Cl substituting for S (site 1 of 3) in WMoS3Te (space group P3m1) (16.7% Cl) was studied in PBE (remark: doubtful), where its total spin moment m_s of the cell equals 0.001 μ_B and its maximum atom-resolved spin moment equals 0.001 μ_B.